Simulation summary

r2SCAN meta-GGA predicts that Sr5Ga2F16 [Ccce, #68] has a V_zz(Ga) of -1.61 ×10²¹ V/m², an asymmetry parameter of the electric field gradient at Ga of 0.98, an abs(C_Q) for Ga of 6.65 MHz and a highest Ga NQR frequency of 3.82 MHz. r2SCAN+U gives Mg2MnO4 [Cmmm, #65] a V_zz(Mg) of -0.76 ×10²¹ V/m², an asymmetry parameter of the electric field gradient at Mg of 0.92, an abs(C_Q) for Mg of 3.63 MHz, a highest Mg NQR frequency of 0.974 MHz, a V_zz(Mn) of 2.54 ×10²¹ V/m² and an asymmetry parameter of the electric field gradient at Mn of 1. r2SCAN+rVV10 gives Sr3MgBr8 [C222, #21] a V_zz(Mg) of -0.32 ×10²¹ V/m², an asymmetry parameter of the electric field gradient at Mg of 0.06, an abs(C_Q) for Mg of 1.55 MHz and a highest Mg NQR frequency of 0.466 MHz. r2SCAN meta-GGA gives LaRhGe [P21/c, #14] a V_zz(La) of -6.89 ×10²¹ V/m², an asymmetry parameter of the electric field gradient at La of 0.77, an abs(C_Q) for La of 34.3 MHz, a highest La NQR frequency of 6.89 MHz, a V_zz(Rh) of 5.31 ×10²¹ V/m² and an asymmetry parameter of the electric field gradient at Rh of 0.74. r2SCAN meta-GGA predicts that La3Pt4As2 [C2/m] has a V_zz(As) of -11.4 ×10²¹ V/m², an asymmetry parameter of the electric field gradient at As of 0.17, an abs(C_Q) for As of 86.0 MHz and a highest As NQR frequency of 43.2 MHz. r2SCAN meta-GGA gives RbAgBiF5 [C2/c, #15] a V_zz(Rb) of -4.76 ×10²¹ V/m², an asymmetry parameter of the electric field gradient at Rb of 0.27, an abs(C_Q) for Rb of 15.4 MHz, a highest Rb NQR frequency of 7.77 MHz, a V_zz(Ag) of 7.84 ×10²¹ V/m² and an asymmetry parameter of the electric field gradient at Ag of 0.20. r2SCAN+rVV10 gives C15H11NO4 [P-1, #2] a V_zz(N) of -8.47 ×10²¹ V/m², an asymmetry parameter of the electric field gradient at N of 0.09, an abs(C_Q) for N of 4.19 MHz and a highest N NQR frequency of 3.23 MHz. r2SCAN+rVV10 predicts that Li(NH3)B3H8 [Cc] has a V_zz(Li) of -0.191 ×10²¹ V/m², an asymmetry parameter of the electric field gradient at Li of 0.51, an abs(C_Q) for Li of 0.184 MHz, a highest Li NQR frequency of 0.096 MHz, a V_zz(N) of -7.38 ×10²¹ V/m² and an asymmetry parameter of the electric field gradient at N of 0.06.